First-principles data

1. orthorhombic MoIr₂Co (Cmcm, No. 63), point defect Rh_{Co}, substituted fraction x = 1/8: r²SCAN+rVV10 substitutional energy -0.43 eV
2. orthorhombic Si₂CN₄ (Aea2, No. 41), point defect Ni_{C}, 25% Ni substitution: r²SCAN calculated max. energy gap near EF 3.026 eV, calculated electronic gap between occupied and empty levels 1.439 eV
3. In2Al2N3P (Pm), neutral N vacancy (site 1 of 3), 32-atom cell: TASK DOS within ~0.4 eV of EF 0.101 states/eV per atom
4. trigonal Ca₃AuIn₃Ge₂ (P31m, No. 157), neutral point defect Hᵢ, 27-atom supercell, elemental reference states: PET-OMat-S (machine-learned potential) formation energy E_f 0.30 eV
5. tetragonal Mo₄Al₃ (I4/mmm, No. 139), point defect Fe_{Mo} (next to 6 Al and 8 Mo), substituted fraction x = 1/20: r²SCAN DOS within ~0.4 eV of EF 0.529 states/eV per atom
6. orthorhombic Cd₆SSe₅ (Cmmm, No. 65), neutral point defect Hᵢ, supercell of 24 atoms: HSE DOS within ~0.4 eV of EF 0.062 states/eV per atom
7. NaY3SiS7 (P63): HSE unit cell dimension a 9.934 Å, unit-cell edge length c 5.688 Å [observed: a = 9.766, c = 5.706 Å (hexagonal, single crystal)]
8. tetragonal Cs₃PtH₅ (P4/mbm, No. 127): rSCAN calculated max. energy gap near EF 2.425 eV, calculated electronic gap between occupied and empty levels 2.425 eV
9. triclinic Cu₇GaAl₄ (P-1, No. 2): HSE DOS within ~0.4 eV of EF 0.181 states/eV per atom
10. trigonal Ga₇AlN₅P₃ (P3m1, No. 156), point defect As_{N} (site 5 of 5), substituted fraction x = 1/15: r²SCAN substitutional energy 1.49 eV
11. monoclinic NbWMo₂Se₈ (Cm, No. 8), neutral point defect V_{Se} (site 4 of 8), 24-atom supercell, elemental reference states: r²SCAN+rVV10 formation energy E_f 3.46 eV
12. monoclinic Nb₃CoBi (P2₁/m, No. 11): HSE heat of formation 0.12 eV atom⁻¹